clean m-ZrO₂(1̄11), F atom (bonded to Si; F-Si 1.63 Å) of intact adsorbed SiF4, at a coverage of 0.75/nm²
functional: r2SCAN+rVV10
remark: at best metastable, as a reacted form is lower
height above the topmost non-hydrogen atom of the adsorbate-free surface: 1.4 angstrom

bare Ge(100), with buckled dimers (p(2×2)), N atom (in C8H24N4Ta; bonded to 2 C and Ta; N-C 1.45 to 1.46 Å, N-Ta 2.04 Å) of the adsorbed product of the step Ta(NMe2)5 → Ta(NMe2)4* + NMe2*, coverage 0.78 per nm²
functional: r2SCAN+rVV10
remark: the product may have lower forms
height above the topmost non-hydrogen atom of the adsorbate-free surface: 4.1 angstrom